Computed values

TaMoCN (Cm, no. 8), on the lattice of TaNbCN by r2SCAN meta-GGA -> N(EF) 0.123 states/eV per atom
In (indium metal) (Pm-3m, no. 221) by DFT (PBEsol) -> N(EF) 0.542 states/eV per atom, stiffness matrix element C11 90.24 GPa, stiffness matrix element C12 16.72 GPa, stiffness matrix element C44 -5.54 GPa